When CuScSnS3 [Cmc21, no. 36] is calculated with r2SCAN, the modulus of the scandium nuclear quadrupole coupling e²Qq/h is 4.66 MHz, the highest NQR transition frequency for Sc is 0.997 MHz, the Vzz at the Sn nucleus is -8.41 ×10²¹ V/m² and the (Vxx − Vyy)/Vzz at the Sn site is 0.02.

When La2Ru2Al3 [C2/m] is calculated with r2SCAN, the modulus of the ruthenium nuclear quadrupole coupling e²Qq/h is 139 MHz and the highest NQR transition frequency for Ru is 36.8 MHz.

We ran r2SCAN on ScMn2B2 [I4/mmm, no. 139] and found that its modulus of the manganese nuclear quadrupole coupling e²Qq/h is 21.2 MHz, its highest NQR transition frequency for Mn is 6.36 MHz, its Vzz at the B nucleus is -0.33 ×10²¹ V/m², its (Vxx − Vyy)/Vzz at the B site is 0.00, its modulus of the boron nuclear quadrupole coupling e²Qq/h is 0.326 MHz and its highest NQR transition frequency for B is 0.163 MHz.

When ThCo2SiC [Cmcm, no. 63] is calculated with r2SCAN, the modulus of the cobalt nuclear quadrupole coupling e²Qq/h is 28.7 MHz, the highest NQR transition frequency for Co is 6.13 MHz, the Vzz at the Si nucleus is 1.22 ×10²¹ V/m², the (Vxx − Vyy)/Vzz at the Si site is 0.93, the Vzz at the C nucleus is -1.97 ×10²¹ V/m² and the (Vxx − Vyy)/Vzz at the C site is 0.61.

We ran r2SCAN on Ba2LaCu3O7 [Pmmm] and found that its modulus of the lanthanum nuclear quadrupole coupling e²Qq/h is 64.1 MHz and its highest NQR transition frequency for La is 13.7 MHz.

We ran r2SCAN on TiIrPdZn [I-4m2] and found that its modulus of the palladium nuclear quadrupole coupling e²Qq/h is 67.6 MHz, its highest NQR transition frequency for Pd is 20.3 MHz, its Vzz at the Zn nucleus is -0.69 ×10²¹ V/m², its (Vxx − Vyy)/Vzz at the Zn site is 0.00, its modulus of the zinc nuclear quadrupole coupling e²Qq/h is 2.05 MHz and its highest NQR transition frequency for Zn is 0.615 MHz.

We ran r2SCAN on La3Cu3Sb4 [I-43d, no. 220] and found that its modulus of the copper nuclear quadrupole coupling e²Qq/h is 4.33 MHz, its highest NQR transition frequency for Cu is 2.17 MHz, its Vzz at the Sb nucleus is -18.9 ×10²¹ V/m², its (Vxx − Vyy)/Vzz at the Sb site is 0.00, its modulus of the antimony nuclear quadrupole coupling e²Qq/h is 248 MHz and its highest NQR transition frequency for Sb is 74.3 MHz.

We ran r2SCAN+rVV10 on Cs2K2CdSb2 [R-3m, no. 166] and found that its modulus of the antimony nuclear quadrupole coupling e²Qq/h is 207 MHz and its highest NQR transition frequency for Sb is 62.0 MHz.

We ran r2SCAN on Sr2Ca5Sn3N2 [Cmmm, no. 65] and found that its modulus of the nitrogen nuclear quadrupole coupling e²Qq/h is 0.636 MHz and its highest NQR transition frequency for N is 0.580 MHz.

We ran r2SCAN on Mn2CoB2 [P4/mbm, no. 127] and found that its modulus of the cobalt nuclear quadrupole coupling e²Qq/h is 11.1 MHz, its highest NQR transition frequency for Co is 2.38 MHz, its Vzz at the B nucleus is -0.24 ×10²¹ V/m², its (Vxx − Vyy)/Vzz at the B site is 0.27, its modulus of the boron nuclear quadrupole coupling e²Qq/h is 0.232 MHz and its highest NQR transition frequency for B is 0.117 MHz.

When rhombohedral lanthanum cobalt oxide is calculated with r2SCAN+U, the modulus of the cobalt nuclear quadrupole coupling e²Qq/h is 27.2 MHz, the highest NQR transition frequency for Co is 5.83 MHz, the Vzz at the O nucleus is 9.73 ×10²¹ V/m², the (Vxx − Vyy)/Vzz at the O site is 0.06, the modulus of the oxygen nuclear quadrupole coupling e²Qq/h is 6.02 MHz and the highest NQR transition frequency for O is 1.80 MHz.

When monoclinic double perovskite Sr2HoNbO6 is calculated with r2SCAN, the modulus of the niobium nuclear quadrupole coupling e²Qq/h is 10.1 MHz and the highest NQR transition frequency for Nb is 1.60 MHz.